Calculated properties

[r²SCAN+rVV10] KNaBaO2 (potassium sodium barium oxide) (No. 11): density = 4.12 g cm⁻³, energy relative to competing phases = 32 meV atom⁻¹, cohesive energy = 3.88 eV atom⁻¹
[r²SCAN+U+rVV10] Ni5O8 (nickel oxide) (No. 166): density = 5.32 g cm⁻³, energy relative to competing phases = 73 meV atom⁻¹